Calculated properties

r²SCAN-L gives LaWO4 (Cmmm) a mean atomic volume of 14.5 Å³ per atom.